Computed values

r2SCAN ΔSCF on r2SCAN+rVV10 geometries gives a Ta atom (in Cl4Ta; bonded to 4 Cl, and to 2 Ru and 2 Al of the surface) of reacted TaCl5 (split into Cl4Ta (on Al and Ru) and Cl (on Al and Ru)) on bare, unpassivated (110) RuAl (adsorbed at an areal density of 1.00/nm²) (remark: not checked against measurements; other products may be lower; less sure for a transition metal in a compound) a Ta 4f7/2 BE shift from Ta with 5 bonded Cl neighbors in TaCl5 vapor (WF of the adsorbate-free surface added) of -4.84 eV, an initial-state Ta 4f7/2 binding energy shift (vs. Ta bound to 5 Cl in gaseous TaCl5, work function of the adsorbate-free surface added) of -1.89 eV and a Ta 4f7/2 binding-energy shift due to final-state effects, relative to tantalum bonded to 5 chlorine atoms in gaseous TaCl5, after adding the work function of the surface without adsorbates of -2.95 eV.
RPBE ΔSCF on r2SCAN+rVV10 geometries predicts that a surface Ta atom (bonded to 5 N, and to F of the adsorbate; 0.5 Å below the adsorbate-free surface's top heavy atom; one of 2 alike) beside reacted F2 (split into 2 × F (on Ta)) on clean, distorted cubic TaN(100) surface (adsorbed at an areal density of 0.65/nm²) (remark: its lab check passed, but had no case like this; the thin slab distorts; the surface is metastable, as it has a lower form; the slab is probably too thin, so it may be 0.4 eV off; other products may be lower) has a Ta 4f7/2 binding energy shift relative to the substrate peak of 0.22 eV.